Calculated properties

Within HSE06 hybrid DFT, beta-BaVSi2O7 is found to have a largest sphere-integrated V moment magnitude of 0.69 Bohr magnetons. Within r2SCAN meta-GGA, tetragonal Ti2NbGa (P4/mmm) is found to have a ħω_p of 3.69 eV, a Fermi velocity vF (rms) of 2.82 ×10⁵ m/s, an electrical resistivity times electron MFP of 10.8 ×10⁻¹⁶ Ω m², a lowest Drude plasma frequency of 3.24 eV, a largest principal plasma frequency of 4.46 eV and a resistivity–mean free path product along the best axis of 7.99 ×10⁻¹⁶ Ω m².